potassium rubidium lithium telluride (K3RbLi4Te4) (I4mm) | HSE06 hybrid DFT (remark: doubtful) | mh* (harmonic average over directions): 0.663 m_0
HfSiC2 (Pmc21), (010) surface, 6.2 Å film | HSE06 hybrid DFT | VBM depth below vacuum: 4.4 eV
Mo7Ag intermetallic (C2/m), lithium substituting for silver, 1/4 substitution | HSE06 hybrid DFT | energy of substitution: -0.6 eV
magnesium cadmium zinc telluride (Mg2CdZn2Te5) (I-4m2), copper substituting for magnesium, 1/10 substitution | r2SCAN meta-GGA | a: 4.447 angstrom | c lattice constant: 31.90 angstrom | average distance from the impurity site to the 4 nearest atoms: 2.604 angstrom | change in cell volume per atom: -1.144 %